Computed values

* (100) germanium with a 2×1 dimer reconstruction and every dimer atom singly H-terminated, etch step (*Ge)2(*GeH)GeF + HF(g) + NH3(g) → (*Ge)2GeF2 + *GeH2 + NH3(g) (HF breaking the Ge-Ge dimer bond, with NH3 as the proton's relay), 1.28 nm² cell: transition-state theory on r2SCAN+rVV10 (remark: this method missed its lab check on barriers) log₁₀[k(25 °C)/s⁻¹] for reaction from the adsorbed complex -2.0, log₁₀[k(250 °C)/s⁻¹] for reaction from the adsorbed complex 4.5
* diamond(100)-(2×1):H, one H on each dimer atom, etch step (*C)2(*CH)CH + O(g) → (*C)2(*CH)C• + OH(g) (O• taking H), 1.01 nm² cell: r2SCAN+rVV10 (remark: not checked against measurements; other bonds change too) reaction energy at infinite separation of both reactants and products -0.14 eV, final-state energy before desorption, relative to the separated reactants -1.25 eV, energy change on desorption of the gaseous product 1.11 eV
* SiH3N(CH3)2* splitting into N(CH3)2* and SiH3* on the (112) facet of tetragonal WSi2, Si-terminated, with 4.8 CH3 per nm² preadsorbed, 1.24 nm² cell: harmonic transition-state theory on rev-vdW-DF2 (remark: this method missed its lab check on clean surfaces' barriers; the layer rearranges into a higher form than its reference, and a lower one may exist; may be too fast, as any rise to the separated fragments isn't counted) base-10 logarithm of the forward reaction rate constant in s⁻¹ at 200 °C -0.9, base-10 logarithm of the forward reaction rate constant in s⁻¹ at 300 °C 1.0, base-10 logarithm of the forward reaction rate constant in s⁻¹ at 400 °C 2.4, log10 of the reactive sticking probability at 300 °C, assuming no blocking by the layer -13.2
* InGaZnO4 in the amorphous phase, In atom (with a share of the trapped electrons; neighbours O at 2.13, 2.20, 2.24, 2.25 and 2.36 Å; nearest metal Ga at 2.97 Å; 2.1 Å from the defect) at an O vacancy with one H 2.4 Å away (charge -1; as H on metal; the missing O was bonded to 3 In and 1 Ga; the metals nearest to the vacant site are Ga at 1.4 Å, In at 1.9 Å, In at 2.1 Å, In at 2.5 Å and Ga at 3.4 Å): HSE06 ΔSCF on r2SCAN geometries (remark: not checked against measurements; a learned potential made the glass; it may ionize in a larger cell; metals trap two of the electrons, and in HSE06 such forms are almost never as stable as charge +1; without the cell's charged background, about 0.2 eV higher per unit of positive charge) ΔBE(In 3d) relative to the In mean in the defect-free film -0.53 eV